First-principles data

m-phase HfO2(001) on an amorphous SiO2 layer, O atom (bonded to 4 Hf at 2.08 to 2.42 Å; 2.1 Å from the defect's centre; 5.3 Å into the monoclinic HfO2 from the interface) at an O vacancy (charge +2; 5.9 Å into the monoclinic HfO2 from the interface) in a stack by r2SCAN ΔSCF on HSE06 geometries (remark: atoms' shifts narrowly missed their lab check; one small model of the interface) => O 1s core-level shift relative to the mean binding energy inside the defect-free monoclinic HfO2 1.20 eV
amorphous phase of In-Ga-Zn-O with 1:4:1 cation stoichiometry, O atom (neighbours Ga at 1.77 Å (which has 4 O), Zn at 1.89 Å (3 O), Zn at 1.97 Å (4 O); 2.94 Å from the defect) at an O vacancy (charge +2; the missing O was bonded to 3 Ga; nearest metals Ga at 2.3 Å, Ga at 2.3 Å, Ga at 2.9 Å, Zn at 3.0 Å and Ga at 3.0 Å) by HSE06 ΔSCF on r2SCAN geometries (remark: not checked against measurements; a learned potential made the glass; includes a lasting rearrangement of the glass; without the cell's charged background, about 0.2 eV higher per unit of positive charge) => O 1s core-level binding energy shift relative to the O average in the defect-free film 0.23 eV
(0001)-oriented α-Al2O3 with its surface hydroxylated to 15.3 bridging OH per nm², O atom (in C4H10AlO4; bonded to 2 O) of the adsorbed product of the step O-AlMe(OiPr)* + O3 → O-AlMe(OCMe2-OOOH)* (earlier: AlMe2(OiPr) monomer binds at O-H and loses Me as CH4), adsorbed at an areal density of 0.73/nm² by PBEsol ΔSCF on r2SCAN+rVV10 geometries (remark: not checked against measurements; the product may have lower forms; less sure, as electrons probably drifted into a level that the hole pulls down) => O 1s XPS binding-energy shift relative to O bonded to 2 O in O3 gas -8.33 eV
Al2O3 on Al0.25Ga0.75N(0001), O atom (bonded to 3 Al at 1.75 to 1.89 Å; 1.9 Å from the defect's centre; 3.0 Å into the amorphous Al2O3 from the interface at the Ga face (0001) of Al0.25Ga0.75N) at an O vacancy (charge +2; 2.7 Å into the amorphous Al2O3 from the interface at the Ga face (0001) of Al0.25Ga0.75N) in a stack by PBEsol ΔSCF on HSE06 geometries (remark: atoms' shifts narrowly missed their lab check; one small model of the interface; the glass has partly ordered) => O 1s core-level shift (CLS) referenced to the same atom in the defect-free cell 1.71 eV, initial-state component of the O 1s CLS vs. the same atom in the defect-free cell 1.87 eV, ΔE_B^final(O 1s), screening term only, vs. the same atom without the defect -0.16 eV
Si4O5N2 on Si(001), O atom (bonded to 2 Si at 1.63 to 1.65 Å with an angle of 168°; 5.4 Å from the defect's centre; 0.5 Å into the amorphous Si4O5N2 from the interface) at an N vacancy (charge -1; 1.6 Å into the amorphous Si4O5N2 from the interface) in a stack by HSE06 ΔSCF (remark: atoms' shifts narrowly missed their lab check; one small model of the interface) => ΔE_B(O 1s) referenced to the average line position inside the a-Si4O5N2 layer without the defect -1.18 eV
amorphous oxide of Ga and Zn in the atomic ratio 1:2, O atom (neighbours Zn at 1.90 Å (which has 4 O), Zn at 1.96 Å (4 O), Zn at 2.01 Å (3 O), Zn at 2.06 Å (5 O); 3.57 Å from the defect) at an O vacancy holding one H (charge -1; as H on metal; the missing O was bonded to 1 Ga and 3 Zn; nearest metals Zn at 1.8 Å, Zn at 1.9 Å, Zn at 1.9 Å, Ga at 2.3 Å and Zn at 3.2 Å) by LAK ΔSCF on r2SCAN geometries (remark: not checked against measurements; a learned potential made the glass; metals trap two of the electrons, and in HSE06 such forms are almost never as stable as charge +1; without the cell's charged background, about 0.2 eV higher per unit of positive charge) => O 1s core-level binding energy shift relative to the O average in the defect-free film -0.95 eV
anatase TiO2(001) hydroxylated to 4.7 terminal OH groups/nm², O atom (in HI2OTi; bonded to H and Ti, and to Ti of the surface; donating an H bond to O) of the adsorbed product of the step O-TiI3* + H2O → O-TiI2(OH)* + HI (earlier: TiI4 binds at O-H and loses I as HI), adsorbed at an areal density of 0.78/nm² by r2SCAN ΔSCF on r2SCAN+rVV10 geometries (remark: not checked against measurements; the real surface's full reconstruction is left out; the product may have lower forms) => ΔE_B(O 1s) relative to O bound to 2 H in H2O(g) -3.44 eV, O 1s BE shift, initial-state part (reference: O bonded to 2 H in gas-phase H2O) 0.69 eV, core-hole screening part of the O 1s CLS relative to O coordinated to 2 H in an isolated H2O molecule -4.13 eV
SiO2 on the polar faces of GaN, O atom (bonded to 1 Si at 1.59 Å and 1 Ga at 1.80 Å with an angle of 126°; 4.1 Å from the defect's centre; 0.9 Å into the amorphous SiO2 from the interface at the Ga face (0001) of GaN) at an N vacancy with added O (charge 0; spin moment 1 μB; 1.4 Å into the GaN from the interface at the Ga face (0001) of GaN) in a stack by r2SCAN ΔSCF on HSE06 geometries (remark: atoms' shifts narrowly missed their lab check; one small model of the interface; the mean of any spin-split line) => ΔE_B(O 1s) referenced to the average line position inside the a-SiO2 layer without the defect -1.62 eV